DFT results

amorphous indium gallium zinc oxide with an atomic ratio of In:Ga:Zn = 1:1:4, Ga atom (bonded to 4 O at 1.82 to 1.86 Å), defect-free quenched configuration #3; r²SCAN with semicore states (remark: such values missed their lab check; a learned potential made the glass); NQCC C_Q for Ga-71: 7.6 MHz
t-phase HfO2 (space group P42/nmc) with 12.5 cation% Ti, unstressed, disorder represented by a single Hf28Ti4O64 quasirandom cell; DFT-HSE06 (remark: not checked against measurements; the tetragonal cell is distorted, and is tetragonal only on average; the cell is held, and may deform if free); mean optical dielectric constant: 4.54
[Zn(C4H5NO4)(H2O)3] species in an aqueous medium, octahedral, singlet, ligand bound by 1 amine N and 2 carboxyl O; ligand, in any protonation state: L-aspartate; ωB97M-V/SMD//B3LYP-D4 with no outer waters; lowest zinc–carboxyl oxygen Wiberg bond order: 0.11; largest Wiberg bond index between Zn and a carboxyl O of the ligand: 0.12; Wiberg index of the zinc–amine nitrogen bond: 0.15; Zn–O(water) Wiberg bond order: 0.10
CH3N(C)CH2CNCH3* → CH3N(C)CH2CNCH2* + H* on Co(0001); RPBE//rev-vdW-DF2 (remark: not checked against measurements); reaction energy with each species adsorbed separately: 0.68 eV
TiN (100), bare, tetrakis(dimethylamido)hafnium adsorbed on a full inhibitor layer of acetylacetone (enol) (bound by Hacac → C5H7O2* + ½ H2; 3.4 per nm²), 1.78 nm² periodic slab model; r²SCAN+rVV10 (remark: its electronic state is in doubt); smallest separation between an Hf atom of the molecule and an H atom of an inhibitor: 3.26 Å; precursor Hf height relative to the top of the undisturbed layer (highest heavy atom): 3.8 Å; Bader net charge of the adsorbate: 0.01 e
elementary step IrH(PF3)4* → Ir(PF3)4* + H* on the Si-terminated (011) surface of IrSi (axes b < a < c); rev-vdW-DF2 (remark: this method missed its lab check; the barrier may be too low, as DFT didn't follow the whole path); E_a from the adsorbed reactant: 0.25 eV; E_TS relative to the gas-phase reactant: -0.69 eV
a-SiO2 with a surface OH coverage of 4.1 per nm², reaction O-H* + HfCp(NMe2)3 → O-Hf(C5H5)(NMe2)2* + HNMe2 (HfCp(NMe2)3 = (cyclopentadienyl)tris(dimethylamido)hafnium) at a full inhibitor layer of benzotriazole (bound by benzotriazole + OH* → C6H4N3* + H2O; 2.1 per nm²), 1.45 nm² periodic slab model; optB88-vdW//r²SCAN+rVV10 (remark: not checked against measurements; one patch of a glass that a learned potential made; the slab has a lower form); E(adsorbed products) − E(separated reactants): -2.04 eV; overall reaction energy, separated reactants to separated products: -1.57 eV
a free-standing (101) film of 8 cation layers cut from polar orthorhombic (Pca21) HfO2, polar axis c, 1×2 cell, with 1 × (OH⁻ added on the positive face and H⁺ added on the negative face) per 73 Å² cell; PBEsol on r²SCAN+rVV10 geometries (remark: not checked against measurements); relative energy of the parent bulk polymorph, referenced to bulk monoclinic P21/c: 60.0 meV per cation
isolated slab with 5 metal-atom layers built from bulk antipolar Pbca ZrO2 in the (211) orientation, Miller indices referred to a 10.1 × 5.3 × 5.1 Å cell, 8 H2O adsorbed per 91 Å² surface cell on each side; r²SCAN+rVV10 (remark: not checked against measurements); E_form from bulk monoclinic P21/c and free molecular H2O at 0 K: -57.7 meV per cation; relative energy of the parent bulk polymorph, referenced to bulk monoclinic P21/c: 21.0 meV per cation
MoO(OH)I2 + H → MoOI2 + H2O reaction with all species adsorbed on Mo(321); optB88-vdW//rev-vdW-DF2 (remark: this method puts whole depositions too far uphill; a bond is so stretched that an adsorbate may be little more than its pieces); reaction energy with each species adsorbed separately: 1.15 eV
gas-phase dissociation EtC≡CEt⁺ → CH3CH2CCCH2CH2 + H⁺, parent molecule: 3-hexyne; ωB97M-V//ωB97X-D3(BJ) (remark: not checked against measurements); fragmentation energy at 0 K: 8.80 eV
gaseous ClO3, name: chlorine trioxide; CCSD(T)//ωB97X-D3(BJ); EA_adiab: 4.13 eV